## substrate-free ZrO2 film 8 cation layers thick, cut parallel to the (100) plane of the tetragonal P42/nmc crystal, indexed in a 3.6 × 3.6 × 5.2 Å basis, double-sided H2O adsorption, 5 per side per 37 Å² cell
LDA on r2SCAN+rVV10 geometries results
remark: the same calculation in r2SCAN+rVV10 missed its lab check
E_surf (mean of both faces, relative to the crystal and free H2O at 0 K): -1.46 J m⁻²

## freestanding (100)-oriented HfO2 thin film 4 cation layers thick, cut from the ferroelectric orthorhombic Pca2_1 phase, polar axis ∥ c, adsorbate-free
r2SCAN on r2SCAN+rVV10 geometries results
remark: not checked against measurements
E_surf (mean of both faces): 1.66 J m⁻²
E_rel (reference: bulk monoclinic P21/c): 715.3 meV per cation
total energy of the corresponding bulk phase relative to the bulk m-phase (P21/c): 61.7 meV per cation
vacuum-level difference ΔE_vac between the two sides (absolute value): 0.00 eV

## M-phase (P21/c) Hf0.5Zr0.5O2 (-101) film with 8 layers of metal ions and vacuum on both sides, alternating Hf and Zr planes, 1 O per surface per 35 Å² cell replaced by 2 F each
LDA on r2SCAN+rVV10 geometries results
remark: not checked against measurements
E_surf (mean of both faces, relative to the crystal and free HF and H2O at 0 K): 0.39 J m⁻²
E_form referenced to monoclinic P21/c bulk and free molecular HF and H2O at 0 K: 107.8 meV per cation
reaction energy relative to the bare film per O replaced by 2 F, consuming HF and releasing H2O (negative if favorable): -2.588 eV
vacuum-level difference ΔE_vac between the two sides (absolute value): 0.00 eV